Computed values

Ge(110) with H termination away from the reaction site, reaction Si3H8(g) → Si3H7* + H* (dissociative adsorption) at two bonded surface atoms (bare Ge and bare Ge), surface supercell of 1.36 nm² / r2SCAN+rVV10 / zero-point energy correction to the activation energy from the adsorbed state -0.04 eV / zero-point energy correction to the transition-state energy relative to the separated reactants -0.02 eV / zero-point correction to E_ads before reaction 0.02 eV / zero-point correction to ΔE_rxn, from the separated reactants to the product 0.04 eV